Simulation summary

When the aqueous [Zn(C₂O₄)₂(H₂O)]²⁻ ion (trigonal bipyramidal, singlet, ligand bound by 4 carboxyl O; ligand, in any protonation state: oxalate) is calculated with B3LYP-D4/C-PCM with no outer waters, the shortest zinc–carboxyl oxygen bond length is 2.031 Å, the longest Zn–O(carboxyl) bond length is 2.065 Å and the Zn–OH2 bond length is 2.096 Å.